Compound & Symmetry & System & Method & Remark & Surface formation energy [J/m2] & expt. \\
\hline
Mg$_{2}$CdO$_{3}$ & P-3m1, #164 & (10-10) facet, 7.9 Å thick & PET-OMat-S (machine-learned potential) & - & 2.16 & - \\
Pt$_{2}$AuAg & C2/m, #12 & (010) facet, 5.6 Å thick & PET-OMAD-S (machine-learned potential) & - & 1.76 & - \\
Cs$_{4}$PdNiSb$_{4}$ & C2/m, #12 & (010) facet, 7.6 Å thick & PBEsol & doubtful: the cells may differ in a second way, such as a distortion that only some of them made, so their differences needn't come from the stated change & 0.14 & - \\
BaMoS$_{3}$ & P6$_{3}$/mmc, #194 & (10-10) facet, 17.3 Å thick & PBEsol & - & 0.31 & - \\
RbAu & Pm-3m, #221 & (110) facet, 11.9 Å thick & PBE & - & 0.15 & - \\
Al2O3 & R-3 & (11-20) surface, 9.6 Å film & MACE-MPA-0 (machine-learned potential) & - & 1.59 & Al2O3 (phase not stated): mean surface energy 0.905 J/m² (polycrystal) \\
YCd$_{2}$ & P6/mmm, #191 & (11-20) facet, 5.0 Å thick & PBE & - & 0.88 & - \\
Cu$_{2}$GaAlO$_{4}$ & P-3m1, #164 & (11-20) facet, 5.8 Å thick & PBEsol & - & 1.16 & - \\
Ag$_{2}$CuSn & Pmmn, #59 & (100) facet, 7.1 Å thick & PBEsol & doubtful: it includes the strain energy of another functional's geometry & 0.92 & - \\
CdZn2Te3 & P3m1 & (11-20) surface, 6.7 Å film & PBE & - & 0.22 & - \\
NbGeSb & P4/nmm, #129 & (100) facet, 9.2 Å thick & PBE & doubtful: it includes the strain energy of another functional's geometry & 1.43 & - \\
B20 CoGe & - & (001) facet, 9.3 Å thick & SCAN & doubtful: it includes the strain energy of another functional's geometry & 1.56 & - \\
B1 CsCl & - & (110) facet, 9.8 Å thick & PBEsol & - & 0.20 & - \\
wurtzite ZnS & - & (10-10) facet, 6.5 Å thick & PBE & doubtful: it includes the strain energy of another functional's geometry & 0.35 & - \\
In$_{2}$Te$_{2}$S & Cm, #8 & (010) facet, 6.4 Å thick & PBE & - & 0.25 & - \\
NaSbSeTe & R3m, #160 & (11-20) facet, 8.4 Å thick & MACE-MPA-0 (machine-learned potential) & - & 0.22 & - \\
MoFe$_{2}$B$_{4}$ & Immm, #71 & (001) facet, 6.3 Å thick & r²SCAN & doubtful: it includes the strain energy of another functional's geometry & 2.06 & - \\
Ti$_{2}$GaAl & Pmmm, #47 & (110) facet, 4.6 Å thick & PBE & - & 1.68 & - \\
RuRh & C2/m, #12 & (001) facet, 18.5 Å thick & PBEsol & doubtful: it includes the strain energy of another functional's geometry & 3.01 & - \\
In$_{3}$PAs$_{2}$ & P3m1, #156 & (11-20) facet, 6.4 Å thick & PET-OMat-S (machine-learned potential) & - & 0.51 & - \\
Pd$_{2}$GeSi & Pmma, #51 & (100) facet, 4.9 Å thick & PBEsol & doubtful: it includes the strain energy of another functional's geometry & 1.01 & - \\
TaWSi4 & Cmmm & (010) surface, 12.0 Å film & r²SCAN & - & 2.30 & - \\
B27 TiSi & - & (001) facet, 4.9 Å thick & PBEsol & doubtful: it includes the strain energy of another functional's geometry & 2.65 & - \\
YOCl & P4/nmm, #129 & (101) facet, 9.9 Å thick & LDA & - & 1.15 & - \\
TaW & Pm-3m, #221 & (110) facet, 9.2 Å thick & PET-OMat-S (machine-learned potential) & - & 2.79 & - \\
wurtzite InSb & - & (11-20) facet, 4.6 Å thick & PET-OMAD-S (machine-learned potential) & - & 0.36 & - \\
beta1-Cu$_{3}$Al & - & (110) facet, 6.2 Å thick & PBE & - & 1.36 & - \\
GaAl$_{3}$N$_{4}$ & P3m1, #156 & (11-20) facet, 7.8 Å thick & PBEsol & - & 2.28 & - \\
L21 MnAu$_{2}$Al & - & (110) facet, 8.9 Å thick & PBE & doubtful: it includes the strain energy of another functional's geometry & 1.12 & - \\
Mg$_{3}$CdO$_{4}$ & C2/m, #12 & (010) facet, 4.6 Å thick & PBE & - & 1.83 & - \\
SnO2 & P3221 & (0001) surface, 10.4 Å film & PBEsol & - & 0.61 & - \\
CdAs & Pbca & (001) surface, 12.2 Å film & PBE+D4 & doubtful: it includes the strain energy of another functional's geometry & 0.58 & - \\